Simulation summary

We ran GGA-PBEsol on the La-Au-Al compound LaAuAl (No. 189) and found that its computed band gap is 0.00 eV.